Relaxed structures from a DFT study of Al on Ga's site next to interstitial N in GaN (P63mc)

They can include metastable forms and reference structures, such as a clean host or a free molecule. Learned potentials proposed many of the starting structures, and made any amorphous part.

A periodic cell (AlGa149N151, charge +1, net moment 2 μB), relaxed in HSE06:
301
Lattice="15.9242 0 0 -7.9621 13.7908 0 0 0 15.534" pbc="T T T"
Ga 11.143 4.599 0
N 0.418 1.597 1.522
N 3.264 1.837 1.928
N 6.39 1.846 1.941
N 9.525 1.85 1.945
N 7.951 4.604 1.949
N -3.209 7.375 1.945
N 3.188 7.358 1.947
N 6.365 7.358 1.95
N 9.543 7.36 1.949
N -4.774 10.091 1.941
N -1.59 10.11 1.949
N 4.776 10.108 1.947
N -6.329 12.803 1.928
N -3.172 12.864 1.945
N 0.004 12.871 1.949
N 12.648 1.851 1.953
N 1.576 4.598 1.961
N 4.765 4.597 1.951
N 11.129 4.607 1.954
N -1.649 4.67 1.953
N -0.003 7.358 1.956
N 1.594 10.112 1.951
N 7.956 10.123 1.951
N 3.18 12.872 1.956
N 6.36 12.884 1.961
N -0.453 2.1 2.275
Ga 1.848 0.772 2.61
Ga 4.84 0.91 2.583
Ga 7.958 0.917 2.588
Ga 11.073 0.918 2.594
Ga 3.183 3.673 2.593
Ga 6.366 3.682 2.584
Ga 9.538 3.685 2.588
Ga 12.708 3.695 2.6
Ga 4.778 6.436 2.587
Ga 7.955 6.439 2.587
Ga 11.132 6.446 2.588
Ga -1.629 6.5 2.594
Ga 1.605 6.465 2.59
Ga -3.185 9.198 2.588
Ga 0.003 9.2 2.589
Ga 3.184 9.194 2.587
Ga 6.369 9.192 2.587
Ga 9.548 9.194 2.584
Ga -4.739 11.901 2.583
Ga -1.58 11.945 2.585
Ga 1.588 11.946 2.589
Ga 4.758 11.926 2.59
Ga 7.965 11.955 2.593
Ga 14.049 0.823 2.722
Ga -0.058 3.97 2.722
N 1.585 0.923 4.507
N 4.774 0.919 4.535
N 7.954 0.918 4.54
N 11.129 0.921 4.547
N 3.175 3.679 4.542
N 6.364 3.678 4.536
N 9.546 3.679 4.541
N -1.603 6.45 4.547
N 1.591 6.442 4.543
N 4.773 6.437 4.539
N 7.957 6.438 4.54
N 11.141 6.441 4.541
N -3.188 9.2 4.54
N -0.002 9.196 4.541
N 3.182 9.195 4.539
N 6.366 9.196 4.539
N 9.551 9.198 4.536
N 4.77 11.949 4.543
N -4.779 11.954 4.535
N -1.592 11.952 4.537
N 1.589 11.952 4.541
N 7.955 11.959 4.542
N 14.28 0.903 4.613
N -0.012 3.73 4.613
N 12.732 3.682 4.553
Ga -0.019 1.85 5.155
Ga 3.189 1.846 5.182
Ga 6.368 1.842 5.178
Ga 9.537 1.843 5.185
Ga 12.695 1.856 5.225
Ga -1.63 4.627 5.225
Ga 1.609 4.62 5.215
Ga 4.778 4.6 5.176
Ga 7.955 4.601 5.177
Ga 11.13 4.606 5.182
Ga -3.198 7.367 5.185
Ga -0.004 7.362 5.184
Ga 3.186 7.361 5.181
Ga 6.366 7.357 5.178
Ga 9.547 7.359 5.177
Ga -4.781 10.112 5.178
Ga -1.594 10.115 5.178
Ga 1.59 10.114 5.18
Ga 4.772 10.108 5.181
Ga 7.959 10.11 5.176
Ga 6.358 12.845 5.215
Ga -6.374 12.863 5.182
Ga -3.182 12.869 5.174
Ga -0.002 12.871 5.178
Ga 3.176 12.87 5.184
N -0.004 1.84 7.111
N 3.181 1.839 7.126
N 6.368 1.841 7.127
N 9.549 1.841 7.135
N 4.776 4.599 7.126
N 7.958 4.599 7.129
N 11.139 4.601 7.133
N -3.19 7.358 7.135
N -0.002 7.356 7.134
N 3.183 7.357 7.132
N 6.366 7.357 7.129
N 9.55 7.357 7.129
N -4.78 10.113 7.127
N -1.594 10.113 7.129
N 1.591 10.113 7.131
N 4.775 10.113 7.132
N 7.96 10.113 7.126
N -6.372 12.874 7.126
N -3.184 12.871 7.123
N -0.001 12.872 7.129
N 3.183 12.872 7.134
N 12.726 1.846 7.16
N -1.606 4.604 7.16
N 1.595 4.603 7.152
N 6.365 12.866 7.152
Ga 1.587 0.922 7.762
Ga 4.779 0.917 7.758
Ga 7.958 0.919 7.767
Ga 11.134 0.916 7.78
Ga 14.328 0.921 7.767
Ga -0.004 3.679 7.767
Ga 3.19 3.681 7.768
Ga 6.368 3.679 7.765
Ga 9.548 3.68 7.77
Ga 12.724 3.686 7.788
Ga -1.597 6.448 7.78
Ga 1.592 6.445 7.777
Ga 4.776 6.437 7.767
Ga 7.959 6.437 7.766
Ga 11.141 6.44 7.77
Ga -3.187 9.197 7.767
Ga -0.001 9.196 7.768
Ga 3.183 9.195 7.77
Ga 6.367 9.194 7.767
Ga 9.552 9.194 7.765
Ga 4.768 11.947 7.777
Ga 7.962 11.946 7.768
Ga -4.774 11.951 7.758
Ga -1.592 11.951 7.764
Ga 1.589 11.951 7.768
N 1.593 0.918 9.716
N 4.784 0.916 9.707
N 7.964 0.918 9.718
N 11.144 0.917 9.727
N 14.333 0.92 9.722
N -0.001 3.676 9.722
N 3.188 3.681 9.715
N 6.369 3.678 9.717
N 9.553 3.678 9.722
N 12.734 3.68 9.732
N -1.592 6.439 9.727
N 1.592 6.439 9.725
N 4.776 6.436 9.719
N 7.961 6.436 9.718
N 11.145 6.436 9.722
N -3.183 9.193 9.718
N 0.001 9.193 9.72
N 3.185 9.193 9.722
N 6.369 9.194 9.719
N 9.554 9.193 9.717
N -4.771 11.947 9.707
N -1.589 11.95 9.715
N 4.774 11.95 9.725
N 7.961 11.947 9.715
N 1.593 11.951 9.72
Ga 3.198 1.841 10.332
Ga 6.373 1.839 10.349
Ga 1.596 4.599 10.347
Ga -4.776 10.109 10.349
Ga -6.366 12.858 10.332
Ga -3.181 12.868 10.345
Ga 6.369 12.866 10.347
Ga 0.001 1.838 10.352
Ga 9.552 1.84 10.357
Ga 12.735 1.839 10.353
Ga -1.596 4.6 10.353
Ga 4.781 4.599 10.354
Ga 7.961 4.598 10.355
Ga 11.141 4.6 10.362
Ga -3.187 7.356 10.357
Ga 0.001 7.358 10.36
Ga 3.186 7.356 10.358
Ga 6.369 7.355 10.354
Ga 9.552 7.355 10.355
Ga -1.591 10.112 10.353
Ga 1.593 10.113 10.356
Ga 4.777 10.111 10.358
Ga 7.962 10.109 10.354
Ga 0.001 12.87 10.353
Ga 3.182 12.869 10.36
N 0.011 1.832 12.32
N 3.213 1.844 12.278
N 6.38 1.839 12.301
N 9.558 1.84 12.309
N 12.737 1.84 12.307
N -1.595 4.598 12.307
N 1.599 4.598 12.302
N 4.78 4.597 12.307
N 7.963 4.597 12.307
N 11.147 4.596 12.314
N -3.184 7.351 12.309
N 0.003 7.353 12.312
N 3.186 7.354 12.312
N 6.37 7.355 12.307
N 9.554 7.354 12.307
N -4.773 10.104 12.301
N -1.588 10.11 12.305
N 1.594 10.112 12.309
N 4.779 10.112 12.312
N 7.963 10.11 12.307
N -6.361 12.844 12.278
N -3.178 12.867 12.297
N 0.005 12.869 12.305
N 3.188 12.87 12.312
N 6.372 12.864 12.302
Ga 1.643 0.889 12.859
Ga 4.795 0.914 12.928
Ga 7.967 0.916 12.938
Ga 11.145 0.917 12.943
Ga 14.317 0.907 12.913
Ga 0.003 3.696 12.913
Ga 3.191 3.676 12.934
Ga 6.372 3.677 12.94
Ga 9.553 3.678 12.944
Ga 12.737 3.678 12.944
Ga -1.592 6.438 12.943
Ga 1.595 6.436 12.945
Ga 4.78 6.435 12.943
Ga 7.962 6.435 12.942
Ga 11.145 6.436 12.944
Ga -3.18 9.19 12.938
Ga 0.003 9.193 12.943
Ga 3.186 9.193 12.943
Ga 6.371 9.191 12.943
Ga 9.556 9.191 12.94
Ga -4.764 11.939 12.928
Ga -1.586 11.948 12.938
Ga 1.595 11.949 12.943
Ga 4.778 11.949 12.945
Ga 7.966 11.947 12.934
N 1.643 0.89 14.793
N 4.797 0.911 14.882
N 7.971 0.915 14.89
N 11.158 0.92 14.897
N 14.37 0.939 14.885
N 0.002 3.634 14.885
N 3.182 3.671 14.895
N 6.369 3.677 14.894
N 9.554 3.678 14.897
N 12.742 3.676 14.904
N -1.588 6.425 14.897
N 1.59 6.42 14.903
N 4.777 6.433 14.897
N 7.961 6.436 14.895
N 11.146 6.435 14.897
N -3.177 9.187 14.89
N 0.005 9.188 14.897
N 3.187 9.192 14.897
N 6.372 9.195 14.897
N 9.555 9.194 14.894
N -4.76 11.939 14.882
N -1.582 11.946 14.891
N 1.599 11.95 14.897
N 4.789 11.961 14.903
N 7.966 11.957 14.895
Al 0.074 1.796 15.191
Ga 3.206 1.827 15.497
Ga 6.382 1.838 15.521
Ga 9.557 1.84 15.525
Ga 12.748 1.84 15.527
Ga -1.589 4.588 15.527
Ga 1.585 4.579 15.528
Ga 4.777 4.595 15.529
Ga 7.96 4.599 15.53
Ga -3.185 7.352 15.525
Ga 0.001 7.352 15.532
Ga 3.186 7.351 15.527
Ga 6.369 7.355 15.53
Ga 9.551 7.355 15.53
Ga -4.77 10.102 15.521
Ga -1.588 10.108 15.528
Ga 1.595 10.111 15.531
Ga 4.78 10.114 15.527
Ga 7.963 10.113 15.529
Ga -6.349 12.858 15.497
Ga -3.172 12.864 15.521
Ga 0.006 12.869 15.528
Ga 3.187 12.872 15.532
Ga 6.381 12.886 15.528

A periodic cell (AlGa149N151, net moment 1 μB), relaxed in HSE06:
301
Lattice="15.9242 0 0 -7.9621 13.7908 0 0 0 15.534" pbc="T T T"
Ga 12.771 1.842 0.014
Ga -1.592 4.591 0
Ga 11.144 4.598 0
Ga 7.963 10.119 -0.001
Ga 3.192 12.879 0
N 0.633 1.741 1.591
N 3.302 1.819 1.945
N 6.401 1.844 1.944
N 9.522 1.849 1.948
N -0.622 2.154 1.872
N -3.216 7.386 1.947
N -4.774 10.094 1.944
N -6.321 12.802 1.94
N 12.615 1.854 1.962
N 1.562 4.598 1.958
N 4.76 4.595 1.952
N 7.946 4.605 1.951
N 11.115 4.614 1.952
N -1.683 4.712 1.95
N -0.005 7.365 1.954
N 3.182 7.358 1.95
N 6.36 7.358 1.952
N 9.538 7.363 1.951
N -1.588 10.109 1.951
N 1.596 10.113 1.951
N 4.777 10.117 1.951
N 7.954 10.124 1.954
N -3.164 12.857 1.95
N 0.007 12.869 1.952
N 3.18 12.871 1.957
N 6.368 12.899 1.963
Ga 1.828 0.788 2.647
Ga 4.85 0.905 2.589
Ga 7.963 0.916 2.59
Ga 11.078 0.918 2.597
Ga 3.168 3.655 2.579
Ga 6.359 3.679 2.583
Ga 9.534 3.684 2.587
Ga 12.702 3.695 2.585
Ga -0.104 3.87 2.625
Ga 1.592 6.448 2.586
Ga 4.771 6.433 2.585
Ga 7.952 6.44 2.587
Ga 11.13 6.449 2.586
Ga -1.63 6.508 2.596
Ga -3.187 9.203 2.589
Ga 0.005 9.199 2.588
Ga 3.186 9.195 2.587
Ga 6.367 9.196 2.587
Ga 9.547 9.199 2.584
Ga -4.741 11.908 2.585
Ga -1.577 11.943 2.587
Ga 1.594 11.946 2.589
Ga 4.773 11.949 2.588
Ga 7.969 11.965 2.589
Ga 14.132 0.903 2.674
N 4.787 0.913 4.545
N 7.959 0.916 4.544
N -0.014 3.694 4.547
N 3.176 3.671 4.536
N 6.364 3.676 4.539
N 9.545 3.678 4.542
N 12.728 3.681 4.544
N -1.601 6.45 4.55
N 1.588 6.437 4.54
N 4.772 6.435 4.539
N 7.956 6.437 4.541
N 11.141 6.441 4.542
N -3.185 9.198 4.543
N 0.001 9.195 4.542
N 3.183 9.193 4.54
N 6.366 9.194 4.541
N 9.552 9.196 4.539
N -4.772 11.948 4.542
N -1.587 11.948 4.541
N 1.592 11.949 4.543
N 4.773 11.949 4.543
N 7.96 11.955 4.544
N 1.602 0.907 4.554
N 11.129 0.917 4.553
N 14.298 0.906 4.592
Ga -0.011 1.839 5.15
Ga 3.199 1.841 5.187
Ga 6.373 1.839 5.182
Ga 9.543 1.842 5.187
Ga 12.709 1.849 5.202
Ga -1.616 4.611 5.19
Ga 1.593 4.601 5.178
Ga 4.772 4.596 5.171
Ga 7.954 4.599 5.177
Ga 11.134 4.603 5.178
Ga -3.195 7.362 5.185
Ga -0.002 7.359 5.181
Ga 3.182 7.355 5.177
Ga 6.364 7.355 5.177
Ga 9.547 7.357 5.177
Ga -4.778 10.109 5.18
Ga -1.591 10.112 5.18
Ga 1.592 10.112 5.18
Ga 4.774 10.11 5.179
Ga 7.959 10.111 5.175
Ga -6.368 12.853 5.192
Ga -3.178 12.866 5.179
Ga 0.001 12.87 5.18
Ga 3.181 12.87 5.183
Ga 6.363 12.855 5.197
N -0.001 1.839 7.11
N 3.188 1.838 7.132
N 6.371 1.84 7.132
N 9.551 1.841 7.137
N 12.73 1.843 7.146
N -1.6 4.6 7.136
N 1.591 4.597 7.127
N 4.775 4.597 7.124
N 7.958 4.598 7.13
N 11.141 4.6 7.131
N -3.19 7.356 7.135
N -0.001 7.355 7.132
N 3.183 7.355 7.129
N 6.366 7.355 7.13
N 9.55 7.355 7.13
N -4.779 10.11 7.131
N -1.592 10.111 7.132
N 1.593 10.112 7.132
N 4.775 10.112 7.131
N 7.96 10.11 7.128
N -6.369 12.865 7.136
N -3.182 12.868 7.129
N 0.001 12.871 7.133
N 3.184 12.871 7.135
N 6.368 12.865 7.142
Ga 1.59 0.919 7.757
Ga 4.782 0.916 7.764
Ga 7.961 0.918 7.771
Ga 11.14 0.918 7.775
Ga 14.33 0.92 7.759
Ga -0.003 3.677 7.758
Ga 3.185 3.68 7.762
Ga 6.367 3.679 7.766
Ga 9.55 3.68 7.77
Ga 12.731 3.682 7.774
Ga -1.595 6.44 7.769
Ga 1.591 6.437 7.766
Ga 4.775 6.435 7.765
Ga 7.958 6.436 7.767
Ga 11.142 6.437 7.769
Ga -3.185 9.194 7.769
Ga 0.001 9.194 7.769
Ga 3.184 9.192 7.769
Ga 6.367 9.193 7.767
Ga 9.552 9.193 7.767
Ga -4.772 11.948 7.765
Ga -1.59 11.95 7.768
Ga 4.773 11.949 7.774
Ga 7.96 11.945 7.769
Ga 1.593 11.951 7.77
N 1.594 0.917 9.708
N 4.784 0.916 9.712
N 7.964 0.918 9.722
N 11.147 0.918 9.725
N 14.332 0.919 9.711
N -0.001 3.679 9.709
N 3.186 3.68 9.71
N 6.369 3.678 9.719
N 9.553 3.678 9.722
N 12.736 3.679 9.722
N -1.593 6.438 9.719
N 1.593 6.437 9.717
N 4.776 6.435 9.719
N 7.96 6.436 9.719
N 11.145 6.435 9.721
N -3.183 9.193 9.72
N 0.002 9.193 9.72
N 3.186 9.193 9.721
N 6.369 9.193 9.72
N 9.554 9.193 9.719
N -4.771 11.947 9.713
N -1.588 11.95 9.719
N 7.96 11.947 9.715
N 1.595 11.951 9.722
N 4.776 11.951 9.724
Ga 0.001 1.84 10.341
Ga 3.192 1.84 10.336
Ga -1.594 4.599 10.35
Ga 1.595 4.598 10.346
Ga -6.367 12.862 10.336
Ga 6.372 1.839 10.355
Ga 9.556 1.839 10.359
Ga 12.741 1.839 10.354
Ga 4.777 4.597 10.356
Ga 7.961 4.597 10.357
Ga 11.145 4.598 10.36
Ga -3.186 7.355 10.356
Ga 0.001 7.355 10.356
Ga 3.185 7.354 10.357
Ga 6.368 7.354 10.356
Ga 9.553 7.355 10.357
Ga -4.776 10.11 10.354
Ga -1.59 10.112 10.355
Ga 1.594 10.113 10.357
Ga 4.778 10.113 10.359
Ga 7.961 10.111 10.357
Ga -3.181 12.869 10.351
Ga 0.002 12.87 10.357
Ga 3.186 12.871 10.361
Ga 6.371 12.871 10.351
N 0.007 1.841 12.289
N 3.203 1.842 12.28
N 6.376 1.838 12.306
N 9.56 1.839 12.311
N 12.745 1.839 12.306
N -1.596 4.6 12.3
N 1.599 4.6 12.296
N 4.777 4.596 12.308
N 7.962 4.597 12.309
N 11.148 4.596 12.312
N -3.185 7.354 12.307
N 0.002 7.354 12.308
N 3.186 7.356 12.31
N 6.368 7.355 12.309
N 9.553 7.354 12.309
N -4.775 10.108 12.305
N -1.589 10.112 12.307
N 1.595 10.113 12.31
N 4.779 10.115 12.312
N 7.962 10.111 12.309
N -6.364 12.851 12.279
N -3.179 12.868 12.302
N 0.005 12.87 12.308
N 3.19 12.872 12.312
N 6.374 12.87 12.302
Ga 1.616 0.902 12.883
Ga 4.783 0.917 12.937
Ga 7.967 0.918 12.942
Ga 11.154 0.921 12.949
Ga 14.339 0.918 12.933
Ga 0.003 3.688 12.918
Ga 3.184 3.672 12.941
Ga 6.369 3.676 12.943
Ga 9.554 3.678 12.946
Ga 12.742 3.676 12.947
Ga -1.592 6.437 12.943
Ga 1.594 6.434 12.945
Ga 4.777 6.434 12.945
Ga 7.961 6.435 12.944
Ga 11.147 6.436 12.945
Ga -3.182 9.193 12.941
Ga 0.003 9.193 12.944
Ga 3.187 9.195 12.945
Ga 6.371 9.193 12.946
Ga 9.555 9.193 12.943
Ga -4.772 11.948 12.935
Ga -1.588 11.951 12.942
Ga 1.597 11.953 12.946
Ga 4.784 11.956 12.948
Ga 7.967 11.952 12.94
N 1.601 0.904 14.798
N 4.785 0.914 14.887
N 7.97 0.918 14.893
N 11.164 0.925 14.899
N 14.386 0.944 14.886
N -0.002 3.674 14.865
N 3.178 3.668 14.898
N 6.366 3.677 14.896
N 9.552 3.679 14.898
N 12.739 3.678 14.902
N -1.593 6.437 14.893
N 1.591 6.43 14.9
N 4.775 6.432 14.898
N 7.959 6.436 14.897
N 11.144 6.438 14.897
N -3.181 9.195 14.892
N 0.005 9.193 14.897
N 3.19 9.196 14.898
N 6.371 9.195 14.899
N 9.554 9.195 14.896
N -4.768 11.948 14.887
N -1.583 11.949 14.894
N 1.601 11.953 14.898
N 4.792 11.965 14.904
N 7.967 11.955 14.897
Al 0.048 1.87 15.378
Ga 3.171 1.818 15.52
Ga 6.374 1.836 15.526
Ga 9.562 1.839 15.529
Ga 1.58 4.582 15.529
Ga 4.769 4.59 15.532
Ga 7.957 4.597 15.532
Ga -3.187 7.357 15.528
Ga -0.002 7.353 15.531
Ga 3.183 7.354 15.53
Ga 6.366 7.355 15.532
Ga 9.551 7.357 15.532
Ga -4.775 10.112 15.525
Ga -1.589 10.111 15.53
Ga 1.596 10.114 15.531
Ga 4.782 10.121 15.531
Ga -6.359 12.884 15.508
Ga -3.177 12.869 15.526
Ga 0.007 12.872 15.531
Ga 6.388 12.9 15.532

A periodic cell (AlGa149N151, net moment 1 μB), relaxed in HSE06:
301
Lattice="15.9242 0 0 -7.9621 13.7908 0 0 0 15.534" pbc="T T T"
Ga 12.77 1.843 0.007
Ga 1.572 4.57 0.002
Ga 11.143 4.599 0.002
Ga 1.599 10.115 -0.002
Ga 3.197 12.878 0.002
Ga 6.399 12.913 0.008
N 0.503 1.632 1.502
N 3.278 1.815 1.935
N 6.395 1.841 1.944
N 9.532 1.848 1.948
N -1.681 4.713 1.941
N -3.216 7.385 1.945
N 3.184 7.36 1.949
N -4.768 10.081 1.942
N -1.587 10.11 1.95
N -6.307 12.756 1.929
N -3.162 12.855 1.946
N 12.659 1.85 1.962
N 1.563 4.606 1.961
N 4.754 4.59 1.951
N 7.945 4.601 1.951
N 11.121 4.608 1.955
N -0.004 7.367 1.954
N 6.359 7.353 1.952
N 9.538 7.358 1.95
N 1.598 10.116 1.952
N 4.777 10.114 1.951
N 7.953 10.114 1.952
N 0.01 12.871 1.951
N 3.186 12.874 1.959
N 6.37 12.89 1.971
N -0.463 2.12 2.281
Ga 1.786 0.766 2.56
Ga 4.836 0.903 2.584
Ga 7.964 0.918 2.588
Ga 11.095 0.923 2.595
Ga 3.158 3.652 2.578
Ga 6.356 3.677 2.582
Ga 9.536 3.684 2.587
Ga 12.714 3.696 2.591
Ga 4.769 6.429 2.585
Ga 7.951 6.437 2.586
Ga 11.132 6.446 2.586
Ga -1.632 6.51 2.593
Ga 1.595 6.455 2.588
Ga -3.183 9.199 2.589
Ga 0.007 9.202 2.589
Ga 3.187 9.195 2.587
Ga 6.367 9.191 2.587
Ga 9.549 9.194 2.582
Ga -4.73 11.894 2.586
Ga -1.574 11.944 2.585
Ga 4.774 11.942 2.592
Ga 1.597 11.95 2.59
Ga 7.972 11.955 2.587
Ga 14.133 0.863 2.728
Ga -0.096 3.921 2.667
N 1.58 0.912 4.492
N 4.777 0.914 4.538
N 7.954 0.918 4.542
N 3.169 3.675 4.534
N 6.361 3.676 4.536
N 9.543 3.679 4.542
N 1.589 6.445 4.542
N 4.77 6.434 4.539
N 7.954 6.437 4.54
N 11.139 6.442 4.541
N -1.606 6.457 4.548
N -3.187 9.201 4.543
N 0 9.198 4.542
N 3.182 9.194 4.541
N 6.364 9.192 4.541
N 9.551 9.195 4.537
N -4.774 11.948 4.54
N 4.768 11.945 4.547
N -1.589 11.95 4.539
N 1.591 11.952 4.544
N 7.954 11.953 4.543
N 11.125 0.921 4.551
N 14.266 0.891 4.646
N -0.02 3.734 4.597
N 12.728 3.682 4.55
Ga -0.025 1.849 5.126
Ga 3.176 1.835 5.161
Ga 6.365 1.84 5.177
Ga 9.538 1.842 5.185
Ga 12.695 1.852 5.223
Ga -1.626 4.624 5.211
Ga 1.595 4.613 5.195
Ga 4.768 4.593 5.168
Ga 7.951 4.599 5.176
Ga 11.132 4.604 5.178
Ga -3.198 7.367 5.185
Ga -0.005 7.362 5.181
Ga 3.182 7.358 5.178
Ga 6.362 7.353 5.176
Ga 9.545 7.357 5.176
Ga -4.781 10.112 5.179
Ga -1.592 10.115 5.179
Ga 1.592 10.114 5.18
Ga 4.772 10.108 5.181
Ga 7.958 10.11 5.174
Ga 6.356 12.843 5.217
Ga -6.375 12.866 5.17
Ga -3.181 12.867 5.174
Ga 0 12.871 5.179
Ga 3.18 12.872 5.184
N -0.003 1.842 7.101
N 3.18 1.837 7.114
N 6.368 1.84 7.128
N 9.547 1.841 7.137
N 1.593 4.604 7.14
N 4.774 4.597 7.122
N 7.956 4.598 7.129
N 11.137 4.602 7.132
N -3.192 7.359 7.136
N -0.003 7.358 7.133
N 3.182 7.357 7.131
N 6.364 7.355 7.13
N 9.548 7.356 7.129
N -4.781 10.111 7.129
N -1.593 10.113 7.131
N 1.592 10.114 7.133
N 4.774 10.112 7.134
N 7.959 10.11 7.127
N -6.372 12.871 7.121
N -3.183 12.869 7.124
N 0 12.872 7.131
N 3.183 12.873 7.137
N 12.721 1.849 7.163
N -1.609 4.606 7.153
N 6.365 12.86 7.157
Ga 1.584 0.923 7.749
Ga 4.775 0.918 7.753
Ga 7.957 0.92 7.768
Ga 11.135 0.918 7.781
Ga 14.33 0.923 7.755
Ga -0.005 3.677 7.754
Ga 3.184 3.677 7.757
Ga 6.365 3.679 7.763
Ga 9.547 3.68 7.769
Ga 12.724 3.687 7.784
Ga -1.597 6.446 7.775
Ga 1.59 6.441 7.771
Ga 4.773 6.434 7.765
Ga 7.957 6.436 7.766
Ga 11.139 6.439 7.769
Ga -3.187 9.197 7.768
Ga 0 9.196 7.768
Ga 3.183 9.193 7.771
Ga 6.367 9.193 7.767
Ga 9.551 9.193 7.765
Ga 4.77 11.947 7.78
Ga 7.962 11.945 7.767
Ga -4.776 11.952 7.755
Ga -1.591 11.952 7.765
Ga 1.591 11.952 7.77
N 1.594 0.918 9.705
N 4.784 0.917 9.702
N 7.964 0.919 9.72
N 11.144 0.918 9.73
N 14.332 0.921 9.712
N -0.002 3.679 9.71
N 3.187 3.681 9.706
N 6.368 3.678 9.716
N 9.552 3.679 9.722
N 12.733 3.682 9.73
N -1.593 6.442 9.724
N 1.592 6.44 9.72
N 4.775 6.436 9.718
N 7.96 6.436 9.719
N 11.144 6.437 9.721
N -3.183 9.194 9.718
N 0.002 9.195 9.72
N 3.186 9.194 9.723
N 6.368 9.194 9.721
N 9.553 9.193 9.717
N -4.771 11.948 9.704
N 7.961 11.946 9.714
N -1.588 11.951 9.716
N 1.595 11.952 9.722
N 4.775 11.951 9.728
Ga 0.001 1.84 10.341
Ga 3.195 1.841 10.326
Ga 6.371 1.839 10.35
Ga -1.595 4.601 10.348
Ga 1.594 4.598 10.342
Ga -4.777 10.112 10.349
Ga -6.366 12.861 10.328
Ga -3.182 12.87 10.344
Ga 6.372 12.872 10.348
Ga 9.554 1.841 10.36
Ga 12.74 1.84 10.353
Ga 4.776 4.597 10.353
Ga 7.959 4.598 10.355
Ga 11.142 4.6 10.362
Ga -3.188 7.357 10.356
Ga 0.001 7.358 10.358
Ga 3.185 7.356 10.358
Ga 6.367 7.355 10.355
Ga 9.551 7.356 10.356
Ga -1.591 10.113 10.354
Ga 1.594 10.114 10.358
Ga 4.778 10.113 10.362
Ga 7.961 10.111 10.356
Ga 0.002 12.871 10.355
Ga 3.185 12.871 10.364
N 0.014 1.838 12.297
N 3.213 1.845 12.27
N 6.38 1.839 12.301
N 9.561 1.841 12.312
N 12.744 1.841 12.306
N -1.597 4.602 12.299
N 1.598 4.6 12.295
N 4.777 4.597 12.306
N 7.961 4.598 12.308
N 11.146 4.598 12.313
N -3.186 7.354 12.307
N 0.004 7.355 12.309
N 3.186 7.356 12.312
N 6.368 7.355 12.308
N 9.553 7.355 12.308
N -4.774 10.106 12.3
N -1.587 10.112 12.305
N 1.596 10.114 12.31
N 4.78 10.117 12.315
N 7.962 10.112 12.308
N -6.36 12.844 12.271
N -3.177 12.868 12.296
N 0.007 12.871 12.307
N 3.192 12.873 12.316
N 6.376 12.873 12.302
Ga 1.637 0.894 12.859
Ga 4.79 0.916 12.932
Ga 7.969 0.919 12.941
Ga 11.154 0.922 12.948
Ga 14.334 0.92 12.929
Ga 0 3.693 12.913
Ga 3.185 3.674 12.936
Ga 6.369 3.677 12.942
Ga 9.553 3.679 12.946
Ga 12.74 3.679 12.945
Ga -1.592 6.44 12.94
Ga 1.594 6.434 12.947
Ga 4.777 6.434 12.944
Ga 7.96 6.436 12.944
Ga 11.146 6.437 12.945
Ga -3.18 9.193 12.939
Ga 0.004 9.194 12.944
Ga 3.188 9.195 12.947
Ga 6.372 9.193 12.946
Ga 9.556 9.194 12.942
Ga -4.766 11.944 12.931
Ga -1.586 11.951 12.939
Ga 1.599 11.953 12.947
Ga 7.967 11.953 12.938
Ga 4.787 11.957 12.952
N 1.653 0.881 14.773
N 4.797 0.912 14.883
N 7.975 0.918 14.892
N 11.168 0.925 14.9
N 14.392 0.959 14.888
N -0.01 3.655 14.866
N 3.177 3.669 14.893
N 6.366 3.676 14.895
N 9.552 3.68 14.898
N 12.737 3.68 14.9
N -1.591 6.438 14.889
N 1.59 6.422 14.902
N 4.775 6.432 14.897
N 7.959 6.436 14.896
N 11.144 6.438 14.897
N -3.176 9.192 14.889
N 0.008 9.193 14.897
N 3.192 9.196 14.899
N 6.372 9.195 14.898
N 9.555 9.195 14.895
N -4.758 11.938 14.88
N -1.578 11.948 14.892
N 1.606 11.954 14.899
N 4.801 11.971 14.908
N 7.967 11.958 14.894
Al 0.113 1.822 15.281
Ga 3.191 1.822 15.511
Ga 6.38 1.836 15.525
Ga 9.565 1.841 15.53
Ga -1.594 4.598 15.525
Ga 4.768 4.591 15.531
Ga 7.957 4.597 15.532
Ga -3.186 7.356 15.527
Ga 0.001 7.353 15.531
Ga 3.183 7.352 15.529
Ga 6.366 7.355 15.532
Ga 9.55 7.356 15.531
Ga -4.77 10.106 15.524
Ga -1.586 10.111 15.529
Ga 4.785 10.123 15.531
Ga 7.963 10.119 15.532
Ga -6.351 12.867 15.506
Ga -3.173 12.865 15.522
Ga 0.01 12.871 15.53
